Computed values

According to Stillinger-Weber (force field), monoclinic Cd4S3Te in #8 has a volume per atom of 26.9 Å^3/atom.
According to rev-vdW-DF2, GeBiSbS4 in R3m (+2% biaxial strain in the (0001) plane, other dimensions held) has an E(ε) − E(0) of 6.516 meV/atom and a direction-averaged in-plane stress σ_ip (positive for tension) of 2.230 GPa.